Ag1 Mn1 O3 (No. 148) was studied in r2SCAN, where its density equals 6.28 g/cm³, its energy above competing phases equals 42 meV/atom, its cohesive energy equals 4.15 eV/atom and its states at Fermi level equals 0.38 per eV per atom. Cr1 I3 Rb1 (No. 14) was studied in r2SCAN+rVV10, where its formation energy equals -1.05 eV per atom. Within r2SCAN, Cu1 Ga1 Gd1 (No. 62) is found to have a largest atomic moment of 7.13 μB, a magnetisation of 1.51 T, a size of the spin polarisation at Fermi level of 27 % and a lead of parallel spins over the best other order of 7 meV per magnetic atom. Within r2SCAN, KSr2ScSe4 (Cmmm) is found to have an energy above competing phases of 34 meV/atom. Mo5 N8 Si2 (No. 160) was studied in PBE, where its net magnetic moment equals 0.00 μB per atom. Within r2SCAN, La2Mo5N9 (P4/mmm) is found to have a volume of 12.3 Å³ per atom. Within PBE, CeFe4Pd11 (C2/m) is found to have a formation energy of -0.24 eV per atom. Within r2SCAN+rVV10, Mg5 Pb2 Se7 (No. 166) is found to have a bulk modulus of 63 GPa. Within PBE, Ag1 Bi3 S2 Te3 (No. 12) is found to have a computed band gap of 0.00 eV. Mn3 O8 Ti3 (No. 17) was studied in r2SCAN+U, where its volume equals 11.6 Å³ per atom. Al1 Na1 S2 (No. 33) was studied in r2SCAN, where its net magnetic moment equals 0.00 μB per atom. As1 Li1 O6 Rh2 (No. 12) was studied in r2SCAN, where its net magnetic moment equals 0.00 μB per atom.